crystal  theory  remark  log10 of the rate constant in cm³ molecule⁻¹ s⁻¹ (100 °C, high-pressure limit)  log10 of the rate constant in cm³ molecule⁻¹ s⁻¹ (200 °C, high-pressure limit)  log10 of the rate constant in cm³ molecule⁻¹ s⁻¹ (300 °C, high-pressure limit)  log10 of the rate constant in cm³ molecule⁻¹ s⁻¹ (400 °C, high-pressure limit)
gas-phase oxidative addition of Si2H6 to Pt(CH3)2(CO)2 to form Pt(SiH3)2(CH3)2(CO)2  transition-state theory with Eckart tunneling on PBE0-D3(BJ)//ωB97X-D3(BJ)  the same calculation in ωB97M-V missed its lab check on rates; may be far slower at low pressure  -26.9  -24.4  -22.8  -21.6